DFT results

amorphous Ga-Zn oxide (Ga:Zn = 1:1), Ga atom (neighbours O at 1.85, 1.87, 1.96 and 2.24 Å; nearest metal Ga at 2.89 Å; 1.81 Å from the defect) with the most spin in its sphere at an O vacancy (charge +1; the missing O was bonded to 2 Ga and 1 Zn; nearest metals Ga at 1.8 Å, Ga at 1.9 Å, Zn at 2.6 Å, Ga at 3.5 Å and Ga at 3.8 Å)
functional: LAK on r²SCAN geometries
remark: not checked against measurements; a learned potential made the glass; the isotropic part lacks core polarization; this form is never the stable one in HSE06
⁶⁹Ga isotropic hyperfine coupling constant: 1235 MHz
⁶⁹Ga hyperfine tensor principal component with the smallest absolute value: 1178 MHz
⁶⁹Ga HFC tensor principal value of intermediate magnitude: 1180 MHz
principal ⁶⁹Ga HFCC (largest in magnitude): 1348 MHz

amorphous Ga-Zn mixed oxide with a molar Ga-to-Zn ratio of 5:1, Ga atom (neighbours O at 1.82, 1.84 and 1.86 Å; nearest metal Ga at 2.77 Å; 1.89 Å from the defect) at an O vacancy (charge +1; the missing O was bonded to 2 Ga and 1 Zn; nearest metals Ga at 1.9 Å, Ga at 1.9 Å, Zn at 2.6 Å, Ga at 3.1 Å and Ga at 3.3 Å)
functional: LAK on r²SCAN geometries
remark: not checked against measurements; a learned potential made the glass; the isotropic part lacks core polarization; this form is never the stable one in HSE06
⁶⁹Ga isotropic hyperfine coupling constant: 754 MHz
⁶⁹Ga hyperfine tensor principal component with the smallest absolute value: 693 MHz
⁶⁹Ga HFC tensor principal value of intermediate magnitude: 697 MHz
principal ⁶⁹Ga HFCC (largest in magnitude): 873 MHz